With r2SCAN+U and HSE06, we obtain for KCe(SO4)2·H2O (space group P21/c) an electronic permittivity of 2.49, an ionic permittivity of 5.61, a refractive index of 1.58, a birefringence of 0.053, a reflectance below the gap of 0.050 and an electronic polarisability of 15.6 Å³ per formula unit. Experimentally, it has a refractive index of 1.553 (single crystal, at 591 nm, least principal value, 298 K).
With DFT-HSE06, we obtain for LiLaTiO4 (space group P4/nmm) an electronic permittivity of 4.23, a refractive index of 2.06, a birefringence of 0.048, a reflectance below the gap of 0.120 and an electronic polarisability of 10.6 Å³ per formula unit.
With DFT-r2SCAN, we obtain for cubic NiGdSb (at 300 K) a frequency below which heat is carried (50%) of 75 cm-1 and a frequency below which heat is carried (90%) of 136 cm-1.
Calculations on CuBaTeO6 (space group P312) with r2SCAN and HSE06 yield a largest shear thickness coupling k2 of 4.2 %, a largest clamped film e31f of 0.71 C/m² and a largest harvesting figure of 3.8 GPa.